Simulation summary

## NiCs$_{2}$F$_{6}$ (space group Fm$\bar{3}$m)
DD-r2SCANH with spin-orbit coupling results
excess of the smallest direct bandgap over the fundamental bandgap at the DD-r2SCANH level: 0.02 eV

## ordered Ba$_{0.5}$Sr$_{0.5}$F$_{2}$ (space group P4/nmm)
DD-r2SCANH with spin-orbit coupling results
excess of the smallest direct bandgap over the fundamental bandgap at the DD-r2SCANH level: 0.13 eV

## ScCsCl$_{2}$F$_{2}$ (space group P4/mmm)
DD-r2SCANH with spin-orbit coupling results
excess of the smallest direct bandgap over the fundamental bandgap at the DD-r2SCANH level: 0.00 eV

## BiBaKO$_{4}$ (space group I4mm)
DD-r2SCANH with spin-orbit coupling results
excess of the smallest direct bandgap over the fundamental bandgap at the DD-r2SCANH level: 0.39 eV

## gamma-LiBO$_{2}$
DD-r2SCANH results
excess of the smallest direct bandgap over the fundamental bandgap at the DD-r2SCANH level: 0.03 eV

## BaWS4 (space group I-4)
DD-r2SCANH with spin-orbit coupling results
excess of the smallest direct bandgap over the fundamental bandgap at the DD-r2SCANH level: 0.34 eV

## Ba(OH)Br·2H$_{2}$O (space group P4/nmm)
DD-r2SCANH with spin-orbit coupling results
excess of the smallest direct bandgap over the fundamental bandgap at the DD-r2SCANH level: 0.00 eV

## NaVO$_{4}$H$_{2}$ (space group Pbcn)
DD-r2SCANH results
excess of the smallest direct bandgap over the fundamental bandgap at the DD-r2SCANH level: 0.00 eV

## InAsO$_{4}$·H$_{2}$O (space group P$\bar{1}$)
DD-r2SCANH with spin-orbit coupling results
excess of the smallest direct bandgap over the fundamental bandgap at the DD-r2SCANH level: 0.09 eV

## BiKO$_{2}$ (space group C2/c)
DD-r2SCANH with spin-orbit coupling results
excess of the smallest direct bandgap over the fundamental bandgap at the DD-r2SCANH level: 0.00 eV

## danburite (CaSi$_{2}$B$_{2}$O$_{8}$)
DD-r2SCANH results
excess of the smallest direct bandgap over the fundamental bandgap at the DD-r2SCANH level: 0.00 eV

## PtRb$_{2}$As$_{2}$ (space group Cmcm)
DD-r2SCANH with spin-orbit coupling results
excess of the smallest direct bandgap over the fundamental bandgap at the DD-r2SCANH level: 0.02 eV